Simulation summary

compound & symmetry & system & experiment & theory & n at 589 nm including e–h interaction \\
\hline
CsBaBr$_3$ & R$\bar{3}$c & in the CsPbBr$_3$ lattice & - & HSE06+BSE & 1.898 \\
Be$_3$Zn$_3$S$_5$Se & P3m1 & biaxial ε$_∥$ = +1%, (0001) plane & - & HSE06+BSE & 2.510 \\
8H-silicon carbide & P6$_3$mc & biaxial ε$_∥$ = +1%, (0001) plane & unstrained SiC (α, P63mc): refractive index 2.68 & HSE06+BSE & 2.738 \\
SrMgO$_2$ & I4$_1$/amd & - & - & G0W0+BSE & 1.916 \\
magnesia (MgO) & - & +2.25% [111] uniaxial strain & unstrained MgO (Fm-3m): refractive index 1.74 (mean index) & HSE06+BSE & 1.855 \\
Ba$_2$LuPO$_6$ & Fm$\bar{3}$m & - & - & HSE06+BSE & 2.110 \\
Mg2BeS3 & Cc & +4.5% shear strain between [010] and [001] & - & HSE06+BSE & 2.364 \\
Ga2O3 & R-3 & at 6 GPa & Ga2O3 (β, C2/m) at ambient pressure: refractive index 1.95 (at 800 nm, approximate, anisotropy very small) & HSE06+BSE & 1.998 \\
chalcopyrite zinc silicon nitride & - & biaxial ε$_∥$ = +1.2%, (001) plane & ZnSiN2 (Pna21): refractive index 2.179 (film, at 676.4 nm, in the basal plane, TE min guided mode, assumed to be n_x) & HSE06+BSE & 2.325 \\
MgSc2SnO6 & R3 & at 4 GPa & - & HSE06+BSE & 2.100 \\
CuAu-ordered Al$_{0.5}$Ga$_{0.5}$N & P$\bar{4}$m2 & superlattice period 1 + 1 & - & G0W0+BSE & 2.244 \\
β-magnesium dichloride & P$\bar{3}$m1 & - & MgCl2 (hexagonal): refractive index 1.59 (at 589 nm, lower of two listed values) & HSE06+BSE & 1.876 \\
NaCl-type strontia & - & -0.8% [111] uniaxial strain & unstrained SrO (rock-salt, Fm-3m): refractive index 1.87 (at 589 nm) & HSE06+BSE & 2.078 \\
ordered Mg$_{0.75}$Zn$_{0.25}$O & Pm$\bar{3}$m & at p = 5 GPa & - & HSE06+BSE & 1.855 \\
zinc-blende aluminium phosphide & - & biaxially strained by +3% in the (111) plane, cell otherwise fixed & unstrained AlP (zincblende, F-43m): refractive index 3 (300 K) & HSE06+BSE & 3.204 \\
Ga3PO7 & R3m & on the lattice of Al3PO7 & - & HSE06+BSE & 1.784 \\
Cs$_2$LiAlCl$_6$ & Fm$\bar{3}$m & in the Cs$_2$LiScCl$_6$ lattice & - & G0W0+BSE & 1.748 \\
GaAlO3 & P21/m & - & - & HSE06+BSE & 1.858 \\
ordered Mg$_{0.5}$Zn$_{0.5}$O & I$\bar{4}$2d & - & - & HSE06+BSE & 1.930 \\
LuBS$_3$ & C2/m & in the LaBS$_3$ lattice & - & HSE06+BSE & 2.799 \\
Na2InAlS4 & I-4 & - & - & G0W0+BSE & 2.157 \\
CaMgTe2 & R-3m & -1.2% biaxial strain in the (0001) plane & - & HSE06+BSE & 3.114 \\
Sc$_3$Al$_2$GaN$_6$ & P3m1 & - & - & HSE06+BSE & 2.475 \\
Mg$_2$ZnO$_3$ & I4/mmm & at p = 4 GPa & - & HSE06+BSE & 1.892 \\
magnesium telluride (MgTe) & F$\bar{4}$3m & biaxial ε$_∥$ = -2%, (111) plane & - & HSE06+BSE & 2.731 \\
Bi$_2$ScO$_4$F & C2/m & in the Bi$_2$TlO$_4$F lattice & - & HSE06+BSE & 2.503 \\
monoclinic hafnia & P2$_1$/c & under +1.5% shear between [100] and [010] & HfO2 (monoclinic, P21/c): refractive index 1.88 (film, at 630 nm, sputtered 120 min, 410 nm thick, spectrophotometry) & HSE06+BSE & 2.219 \\
yttrium orthoaluminate (YAlO$_3$) & R$\bar{3}$c & - & YAlO3 (Pnma): refractive index 1.938 (at 589 nm) & HSE06+BSE & 2.020 \\
ordered Sr$_{0.5}$Ca$_{0.5}$O & I4$_1$/amd & - & - & G0W0+BSE & 1.970 \\
PbSH$_2$ & Cm & - & - & HSE06+BSE & 2.888 \\
ordered Ga$_{0.25}$Al$_{0.75}$N & P$\bar{4}$3m & at p = 10 GPa & - & HSE06+BSE & 2.226 \\
zinc-blende gallium(III) nitride & F$\bar{4}$3m & under +1.5% shear between [110] and [001] & unstrained GaN (zincblende, F-43m): refractive index 2.5 (at 413 nm) & HSE06+BSE & 2.549 \\